Calculated properties

Task: estimate the HSEsol result for a chromium substitutional on tungsten in a sheet of WSSe (14.3% Cr substitution) (remark: doubtful).
Answer: electron affinity 3.7 eV

Task: estimate the r2SCAN result for Sn2TeS (space group No. 123).
Answer: crystal density 5.756 g/cc, average distance from each atom to its closest neighbor 3.056 Å, avg. distance from Te to its 6 NNs 3.059 Å and avg. distance from S to its 6 NNs 3.059 Å

Task: estimate the PBE+D3(BJ) result for a neutral selenium interstitial in Mo2S3Se (space group No. 164) (36-atom cell, chemical potentials of the pure elements).
Answer: ΔEf 2.2 eV

Q: What does LDA give for a neutral missing selenium atom (site 4 of 4) in Cd3SSe2 (space group No. 8) (24-atom cell, chemical potentials of the pure elements) (remark: doubtful: it includes the strain energy of another functional's geometry)?
A: The ΔEf is 2.7 eV.